Computed values

When the gas-phase dissociative electron attachment e⁻ + MnCpF → MnCp + F⁻ is calculated with B2GP-PLYP-D3(BJ)//ωB97X-D3(BJ) (remark: not checked against measurements), the 0 K thermochemical limit for the reaction is 2.09 eV.
We ran B2GP-PLYP-D3(BJ)//ωB97X-D3(BJ) on dissociative electron attachment to gas-phase OsI₄ yielding I⁻ and OsI₃ (remark: not checked against measurements) and found that its 0 K thermochemical limit for the reaction is -0.27 eV.
When the gas-phase dissociative electron attachment e⁻ + MoCpMe(CO)3 → MoMe(CO)3 + Cp⁻ is calculated with r2SCAN-D4//ωB97X-D3(BJ) (remark: not checked against measurements), the 0 K thermochemical limit for the reaction is 2.10 eV.
We ran r2SCAN-D4//ωB97X-D3(BJ) on the gas-phase ion-pair formation e⁻ + Nb(NtBu)Br2 → Nb(NtBu)Br⁺ + Br⁻ + e⁻ (remark: not checked against measurements) and found that its 0 K thermochemical limit for the reaction is 7.76 eV.
We ran ωB97M-V//ωB97X-D3(BJ) on the gas-phase dissociative electron attachment e⁻ + 2-C5F8 → CF3CCCF2⁻ + CF3 (parent molecule: octafluoro-2-pentyne) (remark: not checked against measurements) and found that its 0 K thermochemical limit for the reaction is 1.37 eV.
We ran B2GP-PLYP-D3(BJ)//ωB97X-D3(BJ) on the gas-phase dissociative ionization e⁻ + Mg(NH2)2 → Mg(NH2)⁺ + NH2 + 2 e⁻ (remark: not checked against measurements) and found that its 0 K thermochemical limit for the reaction is 10.67 eV.
We ran PBE0-D3(BJ)//ωB97X-D3(BJ) on the gas-phase dissociative ionization e⁻ + GeMe3(acac) → GeMe2(acac) + CH3⁺ + 2 e⁻ (acac: acetylacetonato) (remark: not checked against measurements) and found that its 0 K thermochemical limit for the reaction is 12.31 eV.
When ion-pair production in the gas phase (e + SiCl<sub>3</sub>(NCO) → SiCl<sub>3</sub>⁺ + NCO⁻ + e) is calculated with B2GP-PLYP-D3(BJ)//ωB97X-D3(BJ) (remark: not checked against measurements), the 0 K thermochemical limit for the reaction is 9.40 eV.
We ran r2SCAN-D4//ωB97X-D3(BJ) on gas-phase dissociative attachment (e + CF<sub>3</sub>CH<sub>2</sub>OCF<sub>2</sub>CHF<sub>2</sub> → CHF<sub>2</sub> + CF<sub>3</sub>CH<sub>2</sub>OCF<sub>2</sub>⁻) (parent molecule: 1,1,2,2-tetrafluoroethyl 2,2,2-trifluoroethyl ether) (remark: not checked against measurements) and found that its 0 K thermochemical limit for the reaction is 2.12 eV.
We ran PBE0-D3(BJ)//ωB97X-D3(BJ) on the gas-phase dissociative electron attachment e⁻ + SeH(tBu) → SeH⁻ + tBu (remark: not checked against measurements) and found that its 0 K thermochemical limit for the reaction is 0.33 eV.
We ran r2SCAN-D4//ωB97X-D3(BJ) on dissociative ionization of gas-phase MoO<sub>2</sub>Br by electron impact to give MoO<sub>2</sub>⁺ + Br + 2e⁻ (remark: not checked against measurements) and found that its 0 K thermochemical limit for the reaction is 12.68 eV.
When the gas-phase dissociative electron attachment e⁻ + HfMe(NMe2) → HfMe + NMe2⁻ is calculated with CCSD(T)//ωB97X-D3(BJ) (remark: not checked against measurements; the spin-orbit correction may lower a closed shell slightly too much), the 0 K thermochemical limit for the reaction is 3.59 eV.
We ran CCSD(T)//ωB97X-D3(BJ) on gas-phase dissociative attachment (e + Sc(NH<sub>2</sub>)<sub>3</sub> → NH<sub>2</sub> + Sc(NH<sub>2</sub>)<sub>2</sub>⁻) (remark: not checked against measurements) and found that its 0 K thermochemical limit for the reaction is 3.62 eV.
When gas-phase negative ion formation via e⁻ + SbH<sub>2</sub>Cl → SbHCl⁻ + H is calculated with ωB97M-V//ωB97X-D3(BJ) (remark: not checked against measurements), the 0 K thermochemical limit for the reaction is 1.03 eV.
We ran CCSD(T)//ωB97X-D3(BJ) on the gas-phase ion-pair formation e⁻ + Ru(CO)(CNMe) → Ru(CO)⁺ + CNMe⁻ (as loosely held pieces) + e⁻ (CNMe: methyl isocyanide) (remark: not checked against measurements; some of this molecule's thresholds have a large triples correction; a ground state's spin is unsure) and found that its 0 K thermochemical limit for the reaction is 9.67 eV.
When the CClI + F⁺ + 2e⁻ channel in the electron ionization of gas-phase CFClI is calculated with PBE0-D3(BJ)//ωB97X-D3(BJ) (remark: not checked against measurements), the 0 K thermochemical limit for the reaction is 21.84 eV.
When the gas-phase dissociative ionization e⁻ + MoCl4(OtBu) → MoCl3(OtBu)⁺ + Cl + 2 e⁻ is calculated with B2GP-PLYP-D3(BJ)//ωB97X-D3(BJ) (remark: not checked against measurements), the 0 K thermochemical limit for the reaction is 10.09 eV.
We ran r2SCAN-D4//ωB97X-D3(BJ) on gas-phase negative ion formation via e⁻ + TiOI → TiO⁻ + I (remark: not checked against measurements) and found that its 0 K thermochemical limit for the reaction is 2.28 eV.
We ran CCSD(T)//ωB97X-D3(BJ) on the CF<sub>3</sub>CFBr + F⁺ + 2e⁻ channel in the electron ionization of gas-phase C<sub>2</sub>F<sub>5</sub>Br (parent molecule: bromopentafluoroethane) and found that its 0 K thermochemical limit for the reaction is 22.26 eV.
When the electron-induced heterolytic dissociation GaCl(OH<sub>2</sub>) → GaCl⁻ + H<sub>2</sub>O⁺ in the gas phase is calculated with CCSD(T)//ωB97X-D3(BJ) (remark: not checked against measurements), the 0 K thermochemical limit for the reaction is 12.62 eV.
When the gas-phase ion-pair formation e⁻ + Al(acac) → Al⁺ + acac⁻ + e⁻ (acac: acetylacetonato) is calculated with PBE0-D3(BJ)//ωB97X-D3(BJ) (remark: not checked against measurements), the 0 K thermochemical limit for the reaction is 8.45 eV.
When the gas-phase dissociative electron attachment e⁻ + AlMe3(C2H4) → AlMe2(C2H4) + CH3⁻ is calculated with B2GP-PLYP-D3(BJ)//ωB97X-D3(BJ) (remark: not checked against measurements), the 0 K thermochemical limit for the reaction is 2.69 eV.
When the gas-phase dissociative ionization e⁻ + Nb(NMe2) → Nb + NMe2⁺ + 2 e⁻ is calculated with ωB97M-V//ωB97X-D3(BJ) (remark: not checked against measurements; a ground state's spin is unsure; the ion is taken intact, though it has a lower isomer), the 0 K thermochemical limit for the reaction is 12.17 eV.
We ran B2GP-PLYP-D3(BJ)//ωB97X-D3(BJ) on the gas-phase dissociative electron attachment e⁻ + SiMe(NEt2) → Si(NEt2)⁻ + CH3 (remark: not checked against measurements; a ground state's spin is unsure) and found that its 0 K thermochemical limit for the reaction is 2.91 eV.